Task: estimate the transition-state theory on r2SCAN+rVV10 result for the etch step Br2(g) → Br (held as an anion, near the surface but with no covalent bond to it) + Br (on the site's own Ge and its neighbour Ge), with the surface's Ge-Ge (the named bond) parted (the first reaction of Br2 near the Ge-Ge chain bond of (*Ge)(*GeH)2GeBr) on Ge(110):H with one H per top Ge (1.36 nm² surface cell) (remark: this method missed its lab check on barriers; a lower path may exist; another bond may react more easily).
Answer: log10 of the reaction rate per free site (s⁻¹) from the gas at 1 Torr and 25 °C -5.4, log10 of the reaction rate per free site (s⁻¹) from the gas at 1 Torr and 250 °C -2.2, log10 of the reaction rate per free site (s⁻¹) from the gas at 1 Torr and 600 °C -0.4, log10 k_ads→TS (s⁻¹) at 25 °C, adsorbed state as reactant -0.8, log10 k_ads→TS (s⁻¹) at 250 °C, adsorbed state as reactant 4.9 and log10 k_ads→TS (s⁻¹) at 600 °C, adsorbed state as reactant 7.9

Q: What does transition-state theory on HSE06-D3(BJ)//r2SCAN+rVV10 with a ωB97M-V cluster correction give for the reaction (O)2SiHCl* + H2O → (O)2SiH(OH)* + HCl (co-reactant's ligand exchange; following O-H* + SiHCl3 → O-SiHCl2* + HCl and then O-H* + O-SiHCl2* → (O)2SiHCl* + HCl; the grafted Si is bonded to two O of the surface) on a-SiO2 slab with a surface OH concentration of 4.1 per nm² (1.45 nm² supercell) (remark: r2SCAN+rVV10 missed its lab check on barriers; one patch of a glass that a learned potential made; the saddle may be that of another motion)?
A: The log10 of the reaction rate per free site (s⁻¹) from the gas phase at 1 Torr and 100 °C is -4.0, the log10 of the reaction rate per free site (s⁻¹) from the gas phase at 1 Torr and 200 °C is -3.0, the log10 of the reaction rate per free site (s⁻¹) from the gas phase at 1 Torr and 300 °C is -2.4, the log10 of the reaction rate per free site (s⁻¹) from the gas phase at 1 Torr and 400 °C is -1.9, the log10 surface reaction rate constant (s⁻¹, from the adsorbed state, 100 °C) is -0.7 and the log10 surface reaction rate constant (s⁻¹, from the adsorbed state, 200 °C) is 1.6.

Q: What does transition-state theory on RPBE//r2SCAN+rVV10 give for the reaction O-H* + InCp → O-In* + CpH (first ligand exchange) on (0001) surface of α-Al2O3, hydroxylated with 15.3 bridging OH per nm² (1.37 nm² supercell) (remark: r2SCAN+rVV10 missed its lab check on barriers)?
A: The log10 of the reaction rate per free site (s⁻¹) from the gas phase at 1 Torr and 100 °C is -21.8, the log10 of the reaction rate per free site (s⁻¹) from the gas phase at 1 Torr and 200 °C is -16.9, the log10 of the reaction rate per free site (s⁻¹) from the gas phase at 1 Torr and 300 °C is -13.6 and the log10 of the reaction rate per free site (s⁻¹) from the gas phase at 1 Torr and 400 °C is -11.3.

Q: What does transition-state theory on r2SCAN+rVV10 give for the reaction Si-H* + SiH3(NSi2H6) → Si-NSi2H6* + SiH4 (ligand's swap with surface hydrogen) on hydrogen-passivated Si(100)-2×1 surface with one H bonded to each dimer Si atom (1.18 nm² supercell) (remark: not checked against measurements)?
A: The log10 of the reaction rate per free site (s⁻¹) from the gas phase at 1 Torr and 100 °C is -18.6, the log10 of the reaction rate per free site (s⁻¹) from the gas phase at 1 Torr and 200 °C is -14.9, the log10 of the reaction rate per free site (s⁻¹) from the gas phase at 1 Torr and 300 °C is -12.5, the log10 of the reaction rate per free site (s⁻¹) from the gas phase at 1 Torr and 400 °C is -10.7, the log10 surface reaction rate constant (s⁻¹, from the adsorbed state, 100 °C) is -11.8 and the log10 surface reaction rate constant (s⁻¹, from the adsorbed state, 200 °C) is -7.0.